Simulation summary

Compound & Space group & Case & Functional & Remark & ¹¹⁵In isotropic hyperfine constant [MHz] & Anisotropic ¹¹⁵In hyperfine interaction constant b (A∥ = a + 2b) [MHz] \\
\hline
bixbyite In2O3 & Ia-3 & Mg on In's site next to Mo on In's site, charge +1, spin 1/2, on the In site with 6 O at a mean 2.18 Å and the In site with 6 O at a mean 2.19 Å, about C1 symmetry, nucleus: In with 6 O at 2.11 to 2.43 Å, 3.41 Å from the atom with the most spin & DD-PBE0 on HSE06 geometries & the isotropic part lacks core polarization & 36.6 & 0.58 \\